DFT results

C14H24Ge2 [C2/m] by HSE06+D3 -> minimum first-shell distance around H 1.083 Å, maximum distance from H to its first-shell neighbors 1.091 Å